First-principles data

compound; space group; theory; Voigt–Reuss–Hill shear modulus [GPa]; E_Hill [GPa]; maximum phonon frequency at Γ (simulation cell) [cm^-1]; ΔH_mix relative to Cs2ZnSnTe4 (I-42m) and Cs2ZnSnSe4 (I-42m) [meV per atom]; Voigt-Reuss-Hill Poisson ratio ν_VRH; longitudinal wave velocity of the polycrystalline aggregate [km s⁻¹]
Cs2ZnSnTeSe3; Cm, No. 8; PET-OMat-S (machine-learned potential); 8.24; 21.06; 225.3; 6.367; 0.278; 2.385